DFT results

formula & space group & system & measured & theory & remark & result \\
\hline
normal spinel magnesium aluminate & - & neutral O vacancy, 28 atoms per supercell & - & DFT (PBE) & - & mean outward shift of the defect site's first shell of neighbours -0.047 Å; largest shift of a host atom 0.184 Å \\
o-hafnium oxide & Pca2$_1$ & substitutional Cu on the Hf site, 1 of 8 replaced & HfO2 (phase not stated): band gap 6.0 eV (gate oxide) & HSEsol & - & computed widest gap near the Fermi level 3.979 eV; computed gap between filled and empty levels 1.232 eV; net spin moment of the cell 1 μB; largest spin moment on one atom 0.424 μB \\
palladium monosilicide (001) & P4/nmm & 15.1 Å thick film & - & DFT (r2SCAN) & doubtful & density of states within about 0.2 eV of the Fermi level 0.203 states/eV per atom \\
CdHgCa2S4 & P3m1 & - & - & DFT (PBE) & - & lattice constant a 4.352 Å; lattice constant c 14.08 Å \\